LDA gives Cu<sub>3</sub>InSe<sub>6</sub> (Cmmm) a D(E) averaged from about 0.2 eV below to about 0.2 eV above E<sub>F</sub> of 0.692 states/eV per atom.
LDA predicts that copper silver selenide (AgCuSe) (P6<sub>3</sub>/mmc) (same cell size and shape as NaCuSe) has a D(E) averaged from about 0.2 eV below to about 0.2 eV above E<sub>F</sub> of 0.083 states/eV per atom.
LDA predicts that Sc<sub>2</sub>AuIn (P4/mmm) has a D(E) averaged from about 0.2 eV below to about 0.2 eV above E<sub>F</sub> of 0.809 states/eV per atom and an average Fermi velocity of 3.294 10⁵ m/s.
r2SCAN gives Sc<sub>4</sub>Co<sub>2</sub>NiZn (R-3m) (under uniaxial strain of +3% in the [1-100] direction) a D(E) averaged from about 0.2 eV below to about 0.2 eV above E<sub>F</sub> of 0.670 states/eV per atom, a strain-induced change in total energy of 5.405 meV/atom and a uniaxial stress (+ tensile, − compressive) of 3.646 GPa.
MS2 predicts that ordered Zr<sub>0.5</sub>Ti<sub>0.5</sub>Co (Fm-3m) has a D(E) averaged from about 0.2 eV below to about 0.2 eV above E<sub>F</sub> of 0.629 states/eV per atom, an average Fermi velocity of 3.500 10⁵ m/s, a spin polarization near E<sub>F</sub> of 55.07 % and a maximum local spin moment of 1.318 Bohr magnetons.
HSE06 gives Ti<sub>5</sub>Ir (C2/m) a D(E) averaged from about 0.2 eV below to about 0.2 eV above E<sub>F</sub> of 0.973 states/eV per atom.
PBEsol predicts that A15 V3Ge (Pm-3n) has a D(E) averaged from about 0.2 eV below to about 0.2 eV above E<sub>F</sub> of 1.534 states/eV per atom.
PBEsol gives Cu<sub>3</sub>SO<sub>4</sub>F (P-43m) a D(E) averaged from about 0.2 eV below to about 0.2 eV above E<sub>F</sub> of 0.693 states/eV per atom, an elastic stiffness constant C<sub>11</sub> of 105.1 GPa, an elastic stiffness constant C<sub>12</sub> of 113.3 GPa and an elastic stiffness constant C<sub>44</sub> of -51.00 GPa.
r²SCAN-L predicts that Li<sub>7</sub>Cu (Cmmm) (same cell size and shape as Ag<sub>7</sub>Cu) has a D(E) averaged from about 0.2 eV below to about 0.2 eV above E<sub>F</sub> of 0.411 states/eV per atom.
HISS+SOC predicts that AgAu<sub>2</sub>In (Cmc2<sub>1</sub>) has a D(E) averaged from about 0.2 eV below to about 0.2 eV above E<sub>F</sub> of 0.220 states/eV per atom.
r2SCAN predicts that LaNi<sub>2</sub>AsN (Cmcm) ([001]–[010] shear strain: +4.5%) has a D(E) averaged from about 0.2 eV below to about 0.2 eV above E<sub>F</sub> of 0.666 states/eV per atom, a strain-induced change in total energy of 6.823 meV/atom and a shear component of the stress tensor of 3.303 GPa.
vdW-DF-cx gives Ba<sub>4</sub>AsS<sub>3</sub> (Pm-3m) ((111) biaxial strain, ε = +3.6%) a D(E) averaged from about 0.2 eV below to about 0.2 eV above E<sub>F</sub> of 0.553 states/eV per atom.